First-principles data

In2GaTe3 in P-3m1, -1% biaxial strain in the (0001) plane / PBEsol / mean in-plane stress, positive in tension: -0.623 GPa
TiSnPtS6 in R3, biaxial ε∥ = +1.2%, (0001) plane / rVV10 / mean in-plane stress, positive in tension: 1.319 GPa
KAlSbH in R3m, biaxial ε∥ = +2%, (0001) plane / vdW-DF3-opt1 / mean in-plane stress, positive in tension: 1.620 GPa
AgAuSn8 in C222, +2% biaxial strain parallel to (100), zero out-of-plane strain / r2SCAN+SOC / mean in-plane stress, positive in tension: 2.325 GPa
GeAs2Te4 in R-3m, biaxial ε∥ = +2.4%, (0001) plane / r2SCAN+rVV10 / mean in-plane stress, positive in tension: 2.125 GPa
Ga2Se2S in Cm, -4.5% biaxial strain in the (100) plane / r2SCAN+D3(BJ) (remark: doubtful) / mean in-plane stress, positive in tension: -6.741 GPa
AgCu8 in I4/mmm, +1.6% biaxial strain in the (001) plane / HSEsol / mean in-plane stress, positive in tension: 1.167 GPa
InGa5As3Sb3 in P3m1, +2.4% biaxial strain in the (0001) plane, other dimensions held / PBEsol / mean in-plane stress, positive in tension: 2.965 GPa
Li2O in Fm-3m, +2.4% biaxial strain in the (110) plane / r2SCAN-L (remark: doubtful: the result may have an error that comes from the set-up or the analysis) / mean in-plane stress, positive in tension: 4.859 GPa
BN in Fmm2, +2% biaxial strain parallel to (010), zero out-of-plane strain / r2SCAN+rVV10 / mean in-plane stress, positive in tension: 20.52 GPa
Na in Im-3m, biaxial ε∥ = -1.5%, (111) plane / HSE06 (remark: doubtful: differences from other cells or methods may come from unequal k-meshes, smearings or other settings) / mean in-plane stress, positive in tension: -0.306 GPa
SnSi4Ge2C in Cm, -4.5% biaxial strain in the (001) plane / PBEsol / mean in-plane stress, positive in tension: -7.147 GPa